Simulation summary

Compound; Case; Theory; Average linear-response Hubbard U [eV]; Average metal–ligand intersite Hubbard V from linear response [eV]; d-orbital contribution to the valence band maximum from PBEsol+U+V [%]
hexagonal perovskite BaNiO₃; element: Ni; PBEsol+U+V; 9.61; 1.27; 1